Calculated properties

Crystal & Space group & System & Method & Volume [Å³ per atom] \\
\hline
strontium magnesium tungsten oxide Sr2MgWO6 & #87 & at 10 GPa & LAK & 11.9 \\